Simulation summary

We ran HSE06 on r2SCAN geometries on an O atom (bonded to 3 In and 1 Zn; 2.73 Å from the defect) at an O vacancy holding one H (charge -1; as H on metal; the missing O was bonded to 1 In, 1 Ga and 1 Zn; nearest metals In at 1.7 Å, Ga at 1.8 Å, Zn at 2.1 Å, Zn at 2.8 Å and Ga at 3.1 Å) in melt-quenched amorphous InGaZnO4 (quench rate 3 K/ps) (remark: such values missed their lab check; a learned potential made the glass; metals trap two of the electrons, and in HSE06 such forms are almost never as stable as charge +1) and found that its quadrupole coupling C_Q of ¹⁷O is 2.03 MHz.